Simulation summary

We ran DFT-HSE06 on defect complex of an oxygen vacancy and an added nitrogen atom near the a-HfO2/a-InGaZn4O7 heterointerface (a-InGaZn4O7 side of interface 1, d = 2.7 Å) (remark: one site in one model; shallow levels aren't counted; the passivant doesn't stay bonded at the defect; the defect moves or rebonds away from this site; includes a wider rearrangement of the stack; a more oxidized form may be more stable; its depth differs with its charge) and found that its preferred charge state for a Fermi level at the valence band top of amorphous InGaZn4O7 is 5 e.